First-principles data

Compound & Symmetry & System & expt. & Theory & Calculated minimum direct energy gap [eV] \\
\hline
monoclinic Ga$_{2}$AsP & Cm & +2% [001] uniaxial strain, lateral dimensions fixed & GaP0.5As0.5 (alloy, F-43m): smallest direct gap 2.04 eV (polycrystal, 1e+17 carriers per cm³, 300 K, electroreflectance) & HSE06@PBE & 1.744 \\